A C atom (in C3H9AlNO; bonded to 3 H and C; one of 2 alike) of the adsorbed product of the step O-AlMe(OiPr)* + NH3 → O-Al(NH2)(OiPr)* + CH4 (earlier: AlMe2(OiPr) monomer binds at O-H and loses Me as CH4) on α-cristobalite SiO2(101) slab with single (Q3) silanols at a coverage of 4.9 nm⁻² (θ = 0.61 nm⁻²) was studied in HSE06 ΔSCF on r²SCAN+rVV10 geometries (remark: its lab check passed, but had no case like this; the product may have lower forms), where its core-level C 1s binding energy (from the vacuum level of the adsorbate-free surface, calibrated to one measured line) equals 290.07 eV.

Within PBEsol ΔSCF on r²SCAN+rVV10 geometries, a C atom (bonded to 3 H and C) of intact adsorbed HexSH on pristine ruthenium (0001) substrate (θ = 0.99 nm⁻²) (remark: its lab check passed, but had no case like this; at best metastable, as a reacted form is lower) is found to have a core-level C 1s binding energy (from the Fermi level, calibrated to one measured line) of 284.25 eV.

Within PBEsol ΔSCF on r²SCAN+rVV10 geometries, a C atom (bonded to H, O and C, and to O of the surface) of intact adsorbed MeCHO on amorphous HfO2 surface with OH at an areal density of 6.7 nm⁻² (θ = 0.84 nm⁻²) (remark: its lab check passed, but had no case like this; one small patch, and a learned potential made the glass; a bond of the surface opens) is found to have a core-level C 1s binding energy (from the vacuum level of the adsorbate-free surface, calibrated to one measured line) of 292.32 eV.